DFT results

Formula & Space group & Method & Remark & Result \\
\hline
body-centered tetragonal indium(101) on cubic sodium chloride (100) & - & r2SCAN+rVV10 & this method failed a lab check: work of separation & ideal work of separation (W_sep) 0.249 J m⁻² \\
fcc platinum(100) on orthorhombic zinc orthostannate (001) [spinel (100)] & - & r2SCAN+rVV10 & - & shortest nearest-neighbor distance across the interface 2.12 Å \\
rock-salt lithium fluoride (100) on a hexagonal potassium phosphide (10-11) substrate & - & r2SCAN+rVV10 with HSE06 band edges & - & valence band offset Ev(LiF) − Ev(K3P) -6.80 eV; conduction band offset Ec(LiF) − Ec(K3P) 4.18 eV \\
ZrWRe & Imma & r²SCAN & - & volume per atom 17.9 Å³/atom \\
bcc molybdenum(111) on cubic cadmium fluoride (111) & - & r2SCAN+rVV10 & this method failed a lab check: work of separation & ideal work of separation (W_sep) 1.49 J m⁻² \\
cubic aluminum arsenide (100) on an orthorhombic iron diphosphide (101) substrate & - & r2SCAN+rVV10 with HSE06 band edges & - & valence band offset Ev(AlAs) − Ev(FeP2) -0.0791 eV; conduction band offset Ec(AlAs) − Ec(FeP2) 0.286 eV \\
LuTc2AlC & Cmcm & r²SCAN & - & net magnetic moment μ 0.00 μB per atom \\
cubic HfRu(111) on top of cubic carbon(111) & - & r2SCAN+rVV10 with HSE06 band edges & this method failed a lab check: a barrier's change between two metals on one substrate & electron Schottky barrier 4.07 eV; hole Schottky barrier 1.24 eV \\
Hf on ZnS(110) & - & r2SCAN with HSE06 band edges & this method failed a lab check: a barrier's change between two contacts on one III–V crystal; this method failed a lab check: a barrier's change between two nitrides or other such compounds on Si or Ge & electron Schottky barrier 0.854 eV; hole Schottky barrier 2.50 eV \\
Cd9O2S7 & P21 & r2SCAN+rVV10 & - & G-modulus 16 GPa; modulus of elasticity in tension 44 GPa \\
orthorhombic platinum dioxide (100) on orthorhombic barium titanate (010) & - & r2SCAN+rVV10 & - & ideal work of separation (W_sep) 1.82 J m⁻²; shortest nearest-neighbor distance across the interface 1.98 Å; interface dipole barrier 1.96 eV \\
cubic TiIr3(111) on tetragonal zinc fluoride (101), coincidence cell 2 & - & r2SCAN+rVV10 & - & shortest nearest-neighbor distance across the interface 1.96 Å; interface dipole barrier -0.797 eV \\
body-centered tetragonal indium(001) on cubic rubidium chloride (100) & - & r2SCAN+rVV10 & this method failed a lab check: work of separation & ideal work of separation (W_sep) 0.238 J m⁻² \\
cubic potassium zinc fluoride (100) on an orthorhombic lead zirconate (001) substrate & - & r2SCAN+rVV10 with HSE06 band edges & - & valence band offset Ev(KZnF3) − Ev(PbZrO3) -1.87 eV; conduction band offset Ec(KZnF3) − Ec(PbZrO3) 0.977 eV \\
fcc silver(100) on tetragonal Cu2ZnSiTe4(001) & - & r2SCAN+rVV10 & - & shortest nearest-neighbor distance across the interface 2.65 Å; interface dipole barrier 0.0592 eV \\
P63/mmc WSe2(0001) on Cmc21 Zn2PN3(100) & - & r2SCAN+rVV10 & - & ideal work of separation (W_sep) 0.447 J m⁻²; shortest nearest-neighbor distance across the interface 2.99 Å; interface dipole barrier -0.402 eV \\